Computed values

MACE-MPA-0 (machine-learned potential) run on orthorhombic ordered Hf0.75Zr0.25O2 (space group Pmmm, orthorhombic) finished: formation energy per atom = -3.61 eV atom⁻¹
MS-B86bl run on C10H9IN2O (space group P-1) (remark: doubtful: it includes the strain energy of another functional's geometry) finished: formation energy per atom = -0.05 eV atom⁻¹
DFT-LDA run on cubic CuPt2 (space group Fd-3m, cubic) finished: formation energy per atom = 0.33 eV atom⁻¹
DFT (PBEsol) run on monoclinic ordered ZrVS3.5Se0.5 (space group Cm, monoclinic) finished: formation energy per atom = -1.15 eV atom⁻¹